Computed values

Compound & Space group & Case & Method & Remark & Surface formation energy [J/m²] & lab value \\
\hline
Al2NiCo(001) surface & P21 & 9.1 Å film & EAM (force field) & - & 2.63 & - \\
WZ indium monoarsenide(10-10) surface & - & 3.7 Å film & PBEsol+D3 & - & 0.57 & InAs (F-43m): surface energy 0.43 J/m² (single crystal, (110) face, indentation) \\
Sn8CuAu(010) surface & C222 & 5.8 Å film & PET-MAD-S 1.6 (machine-learned potential) & - & 0.30 & - \\
fcc indium metal(001) surface & - & 9.6 Å film & PBE & - & 0.33 & In (I4/mmm): mean surface energy 0.6 J/m² \\
lithium nitride hydride(001) surface & I41/a & 9.8 Å film & r2SCAN & - & 0.88 & - \\
elemental gallium-I(001) surface & - & 11.2 Å film & rSCAN & doubtful: it includes the strain energy of another functional's geometry & 0.72 & Ga (Cmce): mean surface energy 0.767 J/m² (283 to 293 K) \\
GaIn2Te2Se(11-20) surface & P3m1 & 4.2 Å film & PET-OMAD-S (machine-learned potential) & - & 0.24 & - \\
SnSrP(100) surface & P4/nmm & 10.8 Å film & revPBE & doubtful: it includes the strain energy of another functional's geometry & 0.64 & - \\
magnesium germanium nitride(11-20) surface & R-3m & 8.9 Å film & PBEsol & - & 2.19 & - \\
Ga2NP(11-20) surface & R3m & 7.0 Å film & PBE+D4 & doubtful: it includes the strain energy of another functional's geometry & 0.81 & - \\
Sn2Au(111) surface & Fm-3m & 7.7 Å film & PBEsol & - & 0.45 & - \\
Ti & P6/mmm & (11-20) surface, 11.3 Å film & spline MEAM (force field) & - & 1.58 & Ti (P63/mmc): mean surface energy 1.7 J/m² \\
Zr4CN(010) surface & Cmmm & 15.3 Å film & PBE & doubtful: it includes the strain energy of another functional's geometry & 1.86 & - \\
α-cristobalite-like carbon dioxide(100) surface & P41212 & 4.0 Å film & PET-MAD-S 1.6 (machine-learned potential) & - & -0.73 & - \\
orthorhombic nickel monogermanide(010) surface & Pnma & 8.7 Å film & PBEsol & doubtful: it includes the strain energy of another functional's geometry & 1.69 & - \\
scheelite-type thorium orthogermanate(001) surface & - & 11.5 Å film & r2SCAN+D3(BJ)-ATM & - & 1.21 & - \\